Relaxed structures from a DFT study of Ta on Ge's site in Ge4SeS3 (P-1)

They can include metastable forms and reference structures, such as a clean host or a free molecule. Learned potentials proposed many of the starting structures, and made any amorphous part.

A periodic cell (Ge71S54Se18Ta, charge -2, atomic moments summing to 0.6 μB), relaxed in r2SCAN+rVV10:
144
Lattice="6.8548 8.5378 -10.6638 6.9353 8.5062 10.6651 10.3842 -8.4173 -10.6642" pbc="T T T"
Ge 14.564 1.157 -17.329
Ge 13.056 4.747 -14.645
Ge 18.825 4.732 -14.611
Ge 14.466 -0.916 -14.432
Ge 16.53 1.633 -14.424
Se 13.201 2.225 -14.413
S 15.424 5.116 -14.341
S 21.207 5.137 -14.349
S 10.3 2.243 -12.271
S 12.566 5.055 -12.273
S 18.336 5.11 -12.254
S 11.453 -3.41 -12.25
S 13.628 -0.537 -12.216
S 15.995 2.365 -12.203
Ge 11.284 -0.969 -11.971
Ge 10.182 4.659 -11.986
Ge 15.92 4.75 -11.969
Ge 13.618 1.886 -11.912
Ge 12.51 7.468 -11.929
Ge 18.281 7.514 -11.918
Ge 15.441 -1.336 -9.76
Ge 17.184 0.743 -9.709
Ge 10.486 -7.349 -9.357
Ge 12.761 -4.435 -9.368
Ge 9.382 -1.741 -9.36
Ge 8.141 3.953 -9.385
Ge 13.928 3.981 -9.399
Ge 19.583 4.052 -9.424
Ge 11.656 1.108 -9.339
Ge 16.297 6.744 -9.305
Ge 10.467 6.777 -9.332
Ge 22.006 6.834 -9.312
S 12.595 -2.1 -9.114
S 9.274 0.693 -9.058
S 14.906 0.861 -9.121
S 11.537 3.542 -9.071
S 17.274 3.699 -9.125
S 13.88 6.389 -9.054
S 16.15 9.195 -9.05
S 10.376 -4.952 -9.027
S 8.08 6.368 -9.04
S 19.627 6.483 -9.032
S 10.345 9.187 -9.046
S 21.904 9.251 -9.042
S 7.541 -4.975 -6.966
S 6.407 0.666 -6.988
S 12.169 0.684 -6.991
S 5.229 6.316 -6.952
S 10.997 6.349 -6.983
Se 9.78 -2.092 -6.863
Se 8.626 3.556 -6.906
Se 14.404 3.592 -6.919
S 16.765 6.41 -6.938
Se 7.446 9.201 -6.859
Se 13.221 9.238 -6.919
Se 18.987 9.291 -6.895
Ge 12.336 -1.755 -6.796
Ge 16.947 3.964 -6.808
Ge 9.915 -4.621 -6.657
Ge 6.544 -1.74 -6.698
Ge 8.78 1.021 -6.696
Ge 14.542 1.054 -6.701
Ge 5.33 3.903 -6.688
Ge 11.141 3.943 -6.714
Ge 7.609 6.664 -6.671
Ge 13.376 6.71 -6.693
Ge 19.138 6.761 -6.661
Ge 9.962 9.633 -6.682
Ge 15.734 9.622 -6.698
Ge 8.432 -1.023 -3.97
Ge 14.202 -0.997 -3.976
Ge 10.793 1.879 -3.952
Ge 16.565 1.933 -3.964
Ge 13.036 4.656 -3.953
Ge 15.389 7.571 -3.968
Ge 17.636 10.335 -3.975
Ge 14.217 13.235 -3.976
Ge 5.006 1.852 -3.934
Ge 18.844 4.692 -3.943
Ge 11.856 10.322 -3.927
Se 5.17 -0.683 -3.752
Se 16.719 -0.608 -3.76
Ge 7.211 4.646 -3.827
Ge 9.589 7.578 -3.828
Se 10.95 -0.648 -3.74
S 13.168 2.25 -3.66
S 18.94 2.275 -3.671
Se 9.732 5.034 -3.689
Se 15.544 5.037 -3.733
S 17.759 7.933 -3.679
Se 14.376 10.698 -3.747
S 16.594 13.58 -3.683
S 7.375 2.225 -3.64
Se 4.03 4.966 -3.621
S 11.984 7.92 -3.637
Se 8.616 10.63 -3.612
S 6.365 7.76 -2.974
S 2.244 -0.671 -1.593
S 8.031 -0.647 -1.603
S 13.807 -0.59 -1.598
S 4.501 2.09 -1.566
S 10.307 2.189 -1.586
S 16.078 2.23 -1.587
S 12.646 5.062 -1.586
S 14.931 7.89 -1.597
S 11.532 10.763 -1.56
S 13.746 13.559 -1.596
S 6.875 4.815 -1.407
S 9.342 7.881 -1.404
Ge 2.126 1.745 -1.303
Ge 7.914 1.772 -1.282
Ge 13.696 1.823 -1.302
Ge 12.541 7.489 -1.279
Ge 14.86 10.304 -1.261
Ge 11.36 13.159 -1.314
Ge 13.664 15.961 -1.262
Ge 10.27 4.608 -1.237
Ge 16.021 4.652 -1.247
Ge 4.495 4.515 -1.107
Ge 9.157 10.274 -1.095
Ta 7.14 7.127 -0.605
Ge 10.664 6.739 1.209
Ge 5.878 1.061 1.26
Ge 11.658 1.112 1.277
Ge 8.284 3.744 1.264
Ge 13.998 3.938 1.336
Ge 12.854 9.604 1.318
S 8.28 6.197 1.394
S 5.857 3.458 1.577
S 11.598 3.54 1.608
S 13.905 6.353 1.614
S 10.491 9.168 1.567
S 12.706 12.029 1.615
S 7.535 9.046 3.391
Se 5.251 6.401 3.466
S 8.736 3.491 3.644
S 2.965 3.494 3.654
Se 10.962 6.388 3.72
Se 9.757 12.017 3.725
Ge 5.335 3.907 3.912
Ge 7.689 6.738 3.867
Ge 9.851 9.472 3.889
Ge 11.103 3.863 3.969
Ge 9.59 7.445 6.692

A periodic cell (Ge71S54Se18Ta, atomic moments summing to 1.8 μB), relaxed in r2SCAN+rVV10:
144
Lattice="6.8548 8.5378 -10.6638 6.9353 8.5062 10.6651 10.3842 -8.4173 -10.6642" pbc="T T T"
Se 17.808 0.818 -17.541
Ge 14.562 1.166 -17.354
Ge 13.058 4.76 -14.638
Ge 18.825 4.754 -14.595
Ge 14.411 -0.882 -14.437
Ge 16.495 1.698 -14.427
Se 13.194 2.236 -14.412
S 15.432 5.126 -14.343
S 21.206 5.14 -14.326
S 16.661 -0.575 -13.634
S 10.287 2.24 -12.254
S 12.577 5.072 -12.264
S 11.453 -3.395 -12.233
S 13.633 -0.516 -12.19
S 15.976 2.368 -12.179
S 18.33 5.104 -12.241
Ge 11.279 -0.958 -11.97
Ge 10.187 4.664 -11.976
Ge 15.912 4.768 -11.975
Ge 13.59 1.915 -11.914
Ge 12.512 7.488 -11.917
Ge 18.291 7.514 -11.908
Ge 15.143 -1.458 -9.52
Ge 17.226 1.066 -9.479
Ge 10.484 -7.335 -9.38
Ge 12.845 -4.522 -9.379
Ge 9.318 -1.67 -9.424
Ge 11.597 1.164 -9.352
Ge 8.127 3.988 -9.391
Ge 13.87 4.034 -9.406
Ge 19.695 3.998 -9.433
Ge 16.22 6.806 -9.362
Ge 10.438 6.793 -9.336
Ge 22.005 6.852 -9.333
S 12.807 -2.069 -9.159
S 17.308 3.481 -9.154
S 10.445 -4.909 -9.058
S 9.221 0.748 -9.055
S 11.501 3.584 -9.062
S 8.052 6.4 -9.05
S 19.614 6.426 -9.067
S 10.319 9.209 -9.052
S 16.124 9.22 -9.057
S 21.892 9.278 -9.068
S 14.894 0.865 -9.019
S 13.824 6.445 -9.049
S 7.57 -4.956 -6.992
S 6.37 0.701 -6.991
S 12.12 0.729 -6.987
S 5.194 6.345 -6.965
S 16.77 6.327 -7.019
S 10.959 6.388 -6.978
Se 9.85 -2.076 -6.95
Se 8.591 3.591 -6.902
Se 14.368 3.638 -6.917
Se 20.134 3.619 -6.929
Se 13.191 9.269 -6.922
Se 18.976 9.269 -6.916
Ge 12.357 -1.676 -6.76
Ge 16.9 3.92 -6.755
Ge 9.95 -4.606 -6.69
Ge 6.523 -1.704 -6.702
Ge 8.74 1.064 -6.68
Ge 5.331 3.94 -6.678
Ge 11.097 3.987 -6.69
Ge 7.572 6.699 -6.682
Ge 13.332 6.745 -6.674
Ge 19.133 6.733 -6.699
Ge 9.938 9.628 -6.68
Ge 15.704 9.654 -6.695
Ge 14.465 1.127 -6.619
Ge 8.447 -1.012 -3.966
Ge 15.392 7.573 -3.969
Ge 17.623 10.346 -3.96
Ge 14.23 13.232 -3.962
Ge 14.207 -0.993 -3.943
Ge 5.03 1.874 -3.934
Ge 10.805 1.892 -3.948
Ge 16.581 1.939 -3.947
Ge 13.038 4.663 -3.94
Ge 18.834 4.71 -3.92
Ge 11.848 10.32 -3.921
Se 16.723 -0.597 -3.76
Ge 7.228 4.691 -3.816
Ge 9.561 7.577 -3.818
Se 5.185 -0.661 -3.744
Se 10.962 -0.635 -3.733
S 13.178 2.257 -3.654
S 18.953 2.293 -3.655
Se 9.742 5.048 -3.675
Se 15.548 5.044 -3.729
S 17.758 7.941 -3.673
Se 14.368 10.704 -3.738
S 16.608 13.583 -3.67
S 7.389 2.267 -3.628
Se 4.029 4.991 -3.646
S 11.953 7.923 -3.625
Se 8.605 10.646 -3.64
S 2.259 -0.66 -1.585
S 8.034 -0.624 -1.597
S 13.816 -0.587 -1.58
S 4.519 2.136 -1.567
S 10.315 2.201 -1.58
S 16.09 2.231 -1.582
S 12.639 5.07 -1.573
S 14.913 7.896 -1.599
S 11.495 10.753 -1.554
S 13.75 13.55 -1.593
S 6.869 4.926 -1.405
S 9.241 7.872 -1.399
Ge 2.139 1.757 -1.3
Ge 7.925 1.793 -1.281
Ge 13.706 1.832 -1.295
Ge 12.531 7.496 -1.278
Ge 14.846 10.312 -1.252
Ge 11.363 13.163 -1.303
Ge 13.676 15.961 -1.267
Ge 4.497 4.547 -1.166
Ge 10.272 4.615 -1.225
Ge 16.026 4.652 -1.242
Ge 9.131 10.275 -1.158
Ta 6.989 7.254 -0.557
Ge 10.596 6.808 1.193
Ge 5.842 1.085 1.257
Ge 11.653 1.12 1.265
Ge 8.209 3.813 1.25
Ge 13.996 3.96 1.319
Ge 12.831 9.648 1.313
S 8.165 6.307 1.454
S 5.816 3.498 1.587
S 11.602 3.545 1.604
S 13.889 6.389 1.602
S 10.454 9.214 1.585
S 12.69 12.066 1.614
S 7.534 9.119 3.482
S 8.723 3.521 3.628
Se 5.224 6.389 3.576
S 2.962 3.502 3.66
Se 10.948 6.397 3.703
Ge 5.334 3.857 3.938
Ge 7.687 6.766 3.863
Ge 9.898 9.509 3.923
Ge 11.097 3.871 3.958
Ge 9.61 7.451 6.713

A periodic cell (Ge71S54Se18Ta, charge +2, atomic moments summing to 0.6 μB), relaxed in r2SCAN+rVV10:
144
Lattice="6.8548 8.5378 -10.6638 6.9353 8.5062 10.6651 10.3842 -8.4173 -10.6642" pbc="T T T"
Se 17.797 0.817 -17.548
Ge 14.547 1.185 -17.377
Ge 13.074 4.749 -14.635
Ge 18.826 4.796 -14.615
Ge 14.365 -0.908 -14.433
Ge 16.515 1.754 -14.434
Se 13.215 2.225 -14.4
Se 14.387 -3.425 -14.337
Se 18.987 2.253 -14.33
S 15.454 5.085 -14.33
S 21.205 5.158 -14.345
S 10.3 2.24 -12.25
S 12.589 5.07 -12.264
S 11.46 -3.408 -12.234
S 13.687 -0.544 -12.155
S 16.016 2.335 -12.155
S 18.35 5.112 -12.249
Ge 10.195 4.667 -11.977
Ge 15.948 4.761 -11.957
Ge 11.304 -0.981 -11.944
Ge 13.616 1.901 -11.902
Ge 12.522 7.48 -11.918
Ge 18.301 7.524 -11.909
Ge 10.475 -7.336 -9.388
Ge 12.84 -4.551 -9.358
Ge 9.291 -1.654 -9.442
Ge 15.105 -1.483 -9.449
Ge 17.241 1.122 -9.418
Ge 11.59 1.176 -9.358
Ge 8.139 3.988 -9.379
Ge 13.861 4.042 -9.42
Ge 19.724 4.014 -9.419
Ge 16.199 6.835 -9.384
Ge 22.008 6.868 -9.352
Ge 10.45 6.786 -9.325
S 12.811 -2.077 -9.153
S 17.317 3.487 -9.152
S 10.447 -4.91 -9.059
S 9.217 0.757 -9.057
S 11.497 3.592 -9.062
S 8.062 6.399 -9.051
S 19.618 6.432 -9.079
S 13.814 6.451 -9.056
S 16.103 9.254 -9.076
S 21.88 9.291 -9.077
S 14.921 0.844 -9.008
S 10.322 9.207 -9.05
S 7.56 -4.938 -7.004
Se 9.832 -2.071 -6.967
S 6.366 0.721 -6.99
S 12.116 0.738 -6.99
S 5.197 6.371 -6.979
S 10.964 6.386 -6.959
S 16.771 6.355 -7.038
Se 8.604 3.598 -6.882
Se 14.368 3.648 -6.928
Se 20.155 3.642 -6.923
Se 13.184 9.283 -6.914
Se 18.966 9.284 -6.93
Ge 9.937 -4.598 -6.698
Ge 6.506 -1.685 -6.721
Ge 12.332 -1.662 -6.741
Ge 8.74 1.067 -6.676
Ge 5.344 3.973 -6.693
Ge 11.112 3.984 -6.689
Ge 16.892 3.957 -6.742
Ge 7.57 6.708 -6.699
Ge 13.337 6.753 -6.676
Ge 19.132 6.751 -6.716
Ge 9.927 9.613 -6.689
Ge 15.695 9.675 -6.705
Ge 14.453 1.141 -6.594
Ge 8.466 -1.048 -3.976
Ge 5.025 1.872 -3.953
Ge 10.817 1.887 -3.965
Ge 16.566 1.943 -3.959
Ge 13.052 4.658 -3.957
Ge 15.443 7.567 -3.984
Ge 17.646 10.334 -3.951
Ge 14.242 13.234 -3.968
Ge 14.199 -0.974 -3.948
Ge 7.27 4.648 -3.851
Ge 18.795 4.704 -3.931
Ge 11.852 10.326 -3.932
Se 16.717 -0.591 -3.784
Ge 9.614 7.549 -3.844
Se 5.183 -0.655 -3.745
Se 10.967 -0.64 -3.742
S 13.187 2.254 -3.67
S 18.938 2.292 -3.671
Se 9.754 5.041 -3.651
Se 15.563 5.044 -3.738
S 17.813 7.927 -3.655
Se 14.363 10.704 -3.739
S 16.619 13.578 -3.671
S 7.397 2.251 -3.629
S 11.971 7.918 -3.624
S 6.318 7.821 -3.033
S 2.261 -0.655 -1.599
S 8.05 -0.632 -1.604
S 13.823 -0.576 -1.586
S 4.502 2.149 -1.579
S 10.339 2.185 -1.583
S 16.092 2.237 -1.59
S 12.67 5.058 -1.578
S 14.944 7.895 -1.612
S 11.482 10.778 -1.566
S 13.752 13.562 -1.607
S 6.783 4.981 -1.406
S 9.177 7.947 -1.396
Ge 2.112 1.75 -1.316
Ge 7.953 1.768 -1.281
Ge 13.71 1.841 -1.299
Ge 12.583 7.481 -1.278
Ge 14.863 10.316 -1.252
Ge 11.37 13.201 -1.322
Ge 13.674 15.972 -1.29
Ge 4.355 4.516 -1.192
Ge 10.32 4.582 -1.177
Ge 16.024 4.651 -1.244
Ge 9.131 10.423 -1.185
Ta 7 7.249 -0.745
Ge 10.564 6.857 1.196
Ge 5.841 1.073 1.261
Ge 11.641 1.132 1.252
Ge 8.179 3.831 1.269
Ge 13.987 3.97 1.308
Ge 12.839 9.664 1.316
S 8.114 6.351 1.413
S 5.801 3.502 1.595
S 11.593 3.555 1.583
S 13.857 6.407 1.578
S 10.442 9.245 1.588
S 12.695 12.075 1.614
S 7.539 9.148 3.51
S 8.705 3.55 3.62
Se 5.21 6.387 3.61
S 2.962 3.486 3.673
Se 10.929 6.418 3.685
Ge 11.087 3.891 3.936
Ge 7.674 6.792 3.872
Ge 9.924 9.534 3.937
Ge 5.332 3.835 3.953
Ge 9.613 7.445 6.708

A periodic cell (Ge71S54Se18Ta, charge +3), relaxed in r2SCAN+rVV10:
144
Lattice="6.8548 8.5378 -10.6638 6.9353 8.5062 10.6651 10.3842 -8.4173 -10.6642" pbc="T T T"
Se 17.793 0.848 -17.547
Ge 14.542 1.199 -17.385
Ge 18.845 4.717 -14.592
Ge 13.075 4.758 -14.64
Ge 14.31 -0.863 -14.373
Se 13.203 2.24 -14.394
Ge 16.468 1.811 -14.347
S 15.449 5.107 -14.331
S 21.217 5.134 -14.333
S 16.546 -0.472 -13.519
S 12.58 5.078 -12.265
S 11.49 -3.392 -12.218
S 10.288 2.259 -12.232
S 18.344 5.084 -12.236
S 13.591 -0.498 -12.129
S 15.965 2.43 -12.092
Ge 10.191 4.682 -11.982
Ge 15.916 4.829 -11.952
Ge 11.242 -0.962 -11.939
Ge 13.562 1.961 -11.892
Ge 12.517 7.494 -11.921
Ge 18.318 7.499 -11.909
Ge 9.251 -1.621 -9.459
Ge 15.08 -1.42 -9.457
Ge 10.471 -7.323 -9.404
Ge 12.837 -4.526 -9.38
Ge 17.215 1.149 -9.396
Ge 8.095 4.021 -9.41
Ge 19.702 4.025 -9.436
Ge 13.838 4.074 -9.399
Ge 16.177 6.872 -9.393
Ge 21.99 6.882 -9.371
Ge 11.559 1.209 -9.34
Ge 10.42 6.821 -9.318
S 12.808 -2.058 -9.164
S 10.455 -4.901 -9.069
S 17.31 3.51 -9.142
S 19.611 6.442 -9.086
S 10.327 9.216 -9.074
S 16.1 9.289 -9.086
S 21.886 9.298 -9.092
S 9.188 0.798 -9.022
S 14.893 0.895 -8.986
S 11.469 3.63 -9.002
S 8.046 6.427 -9.049
S 13.781 6.481 -9.015
Se 15.549 -2.003 -7.06
S 16.767 6.379 -7.052
S 7.553 -4.929 -7.019
Se 9.812 -2.064 -6.988
S 6.331 0.714 -6.998
S 12.098 0.737 -6.986
S 5.176 6.378 -6.986
Se 14.366 3.668 -6.918
Se 20.157 3.653 -6.931
S 10.993 6.393 -6.861
Se 13.19 9.317 -6.915
Se 18.964 9.3 -6.936
Se 8.611 3.58 -6.849
Ge 9.922 -4.579 -6.709
Ge 6.482 -1.699 -6.73
Ge 12.309 -1.666 -6.74
Ge 5.328 3.977 -6.731
Ge 16.891 3.984 -6.732
Ge 7.522 6.759 -6.721
Ge 19.123 6.777 -6.717
Ge 9.923 9.652 -6.727
Ge 15.706 9.705 -6.711
Ge 8.697 1.008 -6.641
Ge 14.433 1.155 -6.575
Ge 11.157 3.932 -6.611
Ge 13.424 6.808 -6.629
Ge 9.947 7.323 -4.636
Ge 7.527 4.433 -4.457
Ge 8.467 -1.033 -3.962
Ge 5.05 1.877 -3.969
Ge 10.853 1.858 -3.976
Ge 16.599 1.949 -3.963
Ge 13.103 4.646 -3.955
Ge 15.442 7.568 -3.99
Ge 14.247 13.239 -3.958
Ge 14.198 -0.99 -3.94
Ge 18.862 4.722 -3.911
Ge 11.847 10.324 -3.947
Ge 17.629 10.36 -3.94
Se 16.729 -0.594 -3.805
Se 10.986 -0.676 -3.748
Se 5.175 -0.645 -3.738
S 7.443 2.15 -3.711
S 13.217 2.241 -3.674
S 18.974 2.302 -3.666
Se 9.898 4.943 -3.75
Se 15.611 5.048 -3.73
S 12.081 7.915 -3.717
Se 14.361 10.721 -3.741
S 16.621 13.59 -3.659
Se 4.077 5.032 -3.633
S 17.796 7.952 -3.646
Se 8.599 10.571 -3.623
S 2.258 -0.644 -1.577
S 8.037 -0.624 -1.575
S 13.838 -0.594 -1.577
S 4.545 2.172 -1.588
S 10.361 2.168 -1.601
S 16.118 2.225 -1.598
S 12.7 5.045 -1.586
S 14.92 7.908 -1.625
S 11.481 10.731 -1.561
S 13.753 13.564 -1.597
S 6.907 4.995 -1.435
S 9.179 7.824 -1.381
Ge 2.137 1.77 -1.317
Ge 7.972 1.785 -1.323
Ge 13.732 1.829 -1.3
Ge 12.557 7.461 -1.331
Ge 14.848 10.322 -1.265
Ge 11.368 13.172 -1.317
Ge 13.667 15.985 -1.3
Ge 4.384 4.529 -1.183
Ge 10.346 4.571 -1.205
Ge 16.055 4.643 -1.238
Ge 9.149 10.38 -1.158
Ta 7.125 7.132 -0.754
Ge 11.635 1.15 1.245
Ge 10.5 6.877 1.214
Ge 5.864 1.089 1.255
Ge 8.175 3.876 1.303
Ge 13.971 3.987 1.293
Ge 12.821 9.648 1.307
S 8.075 6.381 1.492
S 5.804 3.517 1.607
S 11.582 3.573 1.576
S 13.82 6.421 1.559
S 10.421 9.26 1.612
S 12.684 12.081 1.584
S 7.512 9.189 3.541
S 8.702 3.574 3.646
S 2.954 3.504 3.662
Se 10.908 6.429 3.693
Ge 11.083 3.911 3.937
Ge 5.325 3.868 3.956
Ge 7.613 6.844 3.981
Ge 9.902 9.549 3.958
Ge 9.608 7.458 6.729

A periodic cell (Ge31S24Se8Ta, charge +1, atomic moments summing to 1.3 μB), relaxed in r2SCAN+rVV10:
64
Lattice="2.3529 -11.3034 -0.0003 -11.5463 -0.0593 -0.0006 -3.515 2.8268 -10.6645" pbc="T T T"
Ge -12.587 -7.44 -9.501
Ge -13.736 -1.888 -9.454
Ge -6.783 -7.234 -9.446
Ge -4.723 -4.731 -9.416
Ge -10.297 -4.6 -9.362
Ge -8.057 -1.767 -9.431
Ge -11.386 0.993 -9.388
Ge -5.682 0.986 -9.408
S -9.084 -7.827 -9.162
S -4.613 -2.361 -9.195
S -3.348 -7.927 -9.095
S -12.699 -5.039 -9.101
S -10.437 -2.182 -9.084
S -13.802 0.569 -9.131
S -8.076 0.666 -9.092
S -7.041 -4.913 -8.932
S -3.992 -5.086 -7.157
S -5.083 0.55 -7.086
Se -6.289 -7.79 -7.031
Se -0.484 -7.834 -7.02
S -9.856 -5.001 -6.984
S -10.935 0.645 -7.009
Se -7.549 -2.086 -6.919
Se -1.783 -2.148 -6.926
Ge -3.79 -7.462 -6.76
Ge -1.627 -4.676 -6.754
Ge -5.006 -1.845 -6.769
Ge -2.696 0.93 -6.774
Ge -9.56 -7.403 -6.739
Ge -10.807 -1.765 -6.708
Ge -8.552 0.988 -6.733
Ge -7.516 -4.585 -6.535
Ge -4.115 -9.513 -4.097
Ge -1.849 -6.752 -4.112
Ge -11.114 -3.838 -3.969
Ge -8.909 -1.079 -3.953
Ge -7.691 -6.799 -3.9
Ge -5.265 -3.82 -3.901
Ge -9.986 -9.49 -3.795
Se -10.919 -6.365 -3.788
Se -5.164 -6.366 -3.762
Ge -3.132 -1.045 -3.787
Se -6.398 -0.716 -3.765
S -1.742 -9.147 -3.73
S -8.737 -3.484 -3.665
Se -12.189 -0.703 -3.618
S -7.58 -9.173 -3.477
S -2.919 -3.458 -3.479
S -4.346 -9.146 -1.669
S -2.23 -6.578 -1.655
S -8.079 -6.31 -1.568
S -5.823 -3.491 -1.571
S 0.031 -3.501 -1.558
S 0.848 -9.01 -1.48
S -9.244 -0.715 -1.549
S -3.664 -0.386 -1.468
Ge -4.626 -6.76 -1.317
Ge -10.475 -6.697 -1.273
Ge -8.196 -3.895 -1.3
Ge -5.942 -1.06 -1.26
Ta -1.683 -9.189 -1.231
Ge -6.891 -9.658 -1.149
Ge -2.28 -4 -1.142
Ge -11.616 -1.144 -1.15

A periodic cell (Ge31S24Se8Ta, charge +1, atomic moments summing to 1.3 μB), relaxed in r2SCAN+rVV10:
64
Lattice="2.3529 -11.3034 -0.0003 -11.5463 -0.0593 -0.0006 -3.515 2.8268 -10.6645" pbc="T T T"
Ge -1.094 -7.361 -9.508
Ge -13.749 -1.871 -9.452
Ge -5.768 1.026 -9.451
Ge -6.84 -7.322 -9.425
Ge -4.72 -4.72 -9.42
Ge -10.306 -4.601 -9.364
Ge -8.08 -1.755 -9.447
Ge -11.446 1.014 -9.386
S -4.623 -2.342 -9.205
S -3.442 -7.862 -9.145
S -9.188 -7.836 -9.127
S -12.713 -5.02 -9.097
S -10.447 -2.182 -9.09
S -13.85 0.578 -9.13
S -8.131 0.675 -9.095
S -7.043 -4.952 -8.972
S -4.021 -5.059 -7.155
S -5.152 0.589 -7.129
Se -6.36 -7.786 -6.963
Se -0.572 -7.814 -7
S -9.863 -5.003 -6.991
S -10.968 0.64 -7.011
Se -7.566 -2.098 -6.942
Se -1.794 -2.14 -6.923
Ge -3.849 -7.444 -6.779
Ge -1.65 -4.663 -6.75
Ge -5.043 -1.804 -6.786
Ge -2.772 0.957 -6.779
Ge -9.631 -7.417 -6.731
Ge -10.821 -1.764 -6.714
Ge -8.591 0.996 -6.711
Ge -7.51 -4.606 -6.581
Ge -4.13 -9.513 -4.085
Ge -1.824 -6.772 -4.073
Ge -11.103 -3.846 -3.978
Ge -8.892 -1.086 -3.979
Ge -9.933 -9.486 -3.851
Ge -7.643 -6.777 -3.927
Ge -5.24 -3.824 -3.909
Se -10.895 -6.37 -3.778
Ge -3.093 -1.063 -3.816
Se -6.379 -0.717 -3.784
S -1.737 -9.165 -3.708
Se -5.122 -6.36 -3.745
S -8.727 -3.486 -3.683
Se -12.158 -0.705 -3.648
S -7.537 -9.166 -3.542
S -2.893 -3.467 -3.483
S -4.395 -9.185 -1.662
S -2.198 -6.624 -1.622
S -8.037 -6.294 -1.585
S -5.811 -3.469 -1.58
S 0.048 -3.482 -1.561
S -9.228 -0.698 -1.574
S 0.985 -9.016 -1.499
S -3.648 -0.38 -1.491
Ta -1.484 -9.196 -1.269
Ge -4.603 -6.793 -1.289
Ge -10.417 -6.694 -1.264
Ge -8.185 -3.882 -1.314
Ge -5.955 -1.046 -1.271
Ge -6.885 -9.626 -1.208
Ge -11.597 -1.122 -1.169
Ge -2.248 -3.996 -1.131

A periodic cell (Ge31S24Se8Ta, charge -3), relaxed in r2SCAN+rVV10 with forces of up to 0.17 eV/Å left:
64
Lattice="2.3529 -11.3034 -0.0003 -11.5463 -0.0593 -0.0006 -3.515 2.8268 -10.6645" pbc="T T T"
Ge -12.405 -7.107 -10.386
Ge -4.803 -5.01 -9.606
Ge -5.734 0.909 -9.454
S -3.658 -7.97 -9.379
Ge -6.727 -7.253 -9.377
Ge -7.997 -1.843 -9.403
Ge -2.33 -1.743 -9.445
Ge -11.509 1.074 -9.378
Ge -10.248 -4.618 -9.326
S -12.627 -4.932 -9.231
S -9.231 -7.838 -9.098
S -10.373 -2.206 -9.087
S -4.649 -2.182 -9.14
S -13.876 0.628 -9.085
S -8.116 0.561 -9.093
S -7.138 -4.913 -8.901
S -4.05 -5.151 -7.335
S -5.201 0.655 -7.057
Se -0.653 -7.766 -6.978
Ge -3.809 -7.535 -7.019
Se -1.753 -2.189 -6.969
S -10.955 0.603 -7.024
Se -6.353 -7.812 -6.95
S -9.927 -5.014 -6.926
Ge -1.689 -4.773 -6.904
Se -7.526 -2.117 -6.878
Ge -4.962 -1.783 -6.822
Ge -9.745 -7.467 -6.722
Ge -10.804 -1.805 -6.736
Ge -8.581 0.955 -6.735
Ge -2.835 1.081 -6.716
Ge -7.548 -4.637 -6.55
Ge -1.846 -6.858 -3.958
Ge -10.108 -9.463 -3.933
Ge -7.737 -6.724 -3.918
Ge -5.405 -3.932 -3.916
Ge -11.15 -3.845 -3.944
Ge -8.848 -1.022 -3.923
Ge -3.236 -1.041 -3.939
Se -12.236 -0.683 -3.787
Se -5.194 -6.473 -3.702
Se -10.924 -6.368 -3.665
S -3.042 -3.445 -3.692
Se -6.323 -0.757 -3.678
Ge -3.881 -9.49 -3.621
S -7.761 -9.094 -3.59
S -8.789 -3.448 -3.636
S -1.501 -9.164 -3.311
S -2.322 -6.168 -1.632
S -5.853 -3.622 -1.575
S -0.082 -3.403 -1.593
S -9.279 -0.583 -1.6
S -8.137 -6.301 -1.547
S -3.53 -0.779 -1.499
Ge -6.866 -9.361 -1.353
S 1.052 -9.091 -1.408
Ge -8.217 -3.896 -1.268
Ge -2.509 -3.83 -1.317
Ge -11.64 -1.053 -1.331
S -3.72 -9.254 -1.248
Ge -4.605 -6.932 -1.198
Ge -5.832 -1.134 -1.163
Ge 1.022 -6.659 -1.125
Ta -1.291 -9.716 -0.642

A periodic cell (Ge31S24Se8Ta, charge -3), relaxed in r2SCAN+rVV10 with forces of up to 0.11 eV/Å left:
64
Lattice="2.3529 -11.3034 -0.0003 -11.5463 -0.0593 -0.0006 -3.515 2.8268 -10.6645" pbc="T T T"
Ge -6.047 0.784 -10.424
Ge -6.622 -6.91 -9.587
Ge -12.565 -7.392 -9.483
Ge -8.002 -1.876 -9.392
Ge -13.754 -1.839 -9.399
Ge -11.45 1.08 -9.395
S -3.404 -7.644 -9.316
Ge -4.32 -4.753 -9.342
Ge -10.124 -4.727 -9.277
S -8.208 0.554 -9.308
S -9.133 -7.845 -9.101
S -4.571 -2.36 -9.118
S -10.338 -2.3 -9.059
S -13.825 0.586 -9.076
S -12.628 -5.009 -9.02
S -7.28 -4.759 -8.912
Se -6.288 -7.714 -7.189
S -5.103 0.529 -7.09
S -10.825 0.605 -7.063
Se -0.646 -7.819 -6.951
S -3.979 -5.063 -7.037
Ge -8.421 1.046 -6.955
Ge -3.79 -7.473 -6.93
S -9.923 -5.059 -6.856
Se -7.541 -2.061 -6.854
Se -1.703 -2.139 -6.901
Ge -9.662 -7.507 -6.747
Ge -1.56 -4.69 -6.689
Ge -10.721 -1.79 -6.709
Ge -4.968 -1.761 -6.708
Ge -2.841 0.939 -6.712
Ge -7.54 -4.623 -6.574
Ge -5.41 -3.783 -3.968
Ge -4.021 -9.459 -3.901
Ge -10.004 -9.395 -3.915
Ge -7.659 -6.663 -3.897
Ge -11.196 -3.907 -3.904
Ge -8.922 -1.066 -3.94
Ge -3.205 -0.883 -3.948
S -7.621 -9.079 -3.693
Se -5.117 -6.288 -3.69
Se -12.237 -0.654 -3.725
Se -6.407 -0.693 -3.672
Se -10.926 -6.42 -3.622
S -8.825 -3.459 -3.611
S -3.083 -3.264 -3.647
Ge -1.895 -6.905 -3.478
S -1.702 -9.323 -3.223
S -4.8 -9.122 -1.641
S -5.862 -3.454 -1.592
S -0.19 -3.464 -1.582
S -9.346 -0.642 -1.591
S 1.203 -9.086 -1.486
S -7.986 -6.285 -1.537
Ge -2.627 -4.096 -1.464
S -3.58 -0.562 -1.411
Ge -7.106 -9.481 -1.302
Ge -8.211 -3.909 -1.256
Ge -0.147 -1.036 -1.257
Ge -4.449 -6.663 -1.181
Ge -5.974 -1.034 -1.154
S -2.004 -7.163 -1.128
Ge -10.403 -6.816 -1.112
Ta -1.116 -9.435 -0.575
